Computed values

compound, space group, system, method, result
MgBePN3, Cc, -, r²SCAN, magnetic moment 0.00 μB/atom
silver orthovanadate (Ag3VO4), No. 31, -, r²SCAN, formation energy -1.22 eV/atom
Ac2MoO5 (actinium molybdenum oxide), No. 62, -, r²SCAN, shear modulus 38 GPa; Young's modulus 100 GPa
ZrBa2PoO6, No. 225, -, r²SCAN, volume 16.0 Å³/atom
Li-Pd-Al compound LiPd2Al, No. 139, (213) slab, r²SCAN, surface energy 1.38 J/m2
ZrO4C, No. 5, -, r2SCAN+rVV10, magnetic moment 0.00 μB/atom
CuPd2Te2 (copper palladium telluride), No. 5, -, r2SCAN+rVV10, formation energy -0.24 eV/atom
CdTi2Se4 (cadmium titanium selenide), No. 227, -, r²SCAN, bulk modulus 69 GPa
PbHgO3 (lead mercury oxide), No. 148, -, r²SCAN, bulk modulus 110 GPa
In2ZnGeN4, No. 33, -, r²SCAN, volume 13.3 Å³/atom
ScBrCl, No. 186, -, HSE06, calculated least direct gap 1.56 eV
CaBe5P4 (calcium beryllium phosphide), No. 14, (201) slab, r²SCAN, surface energy 0.53 J/m2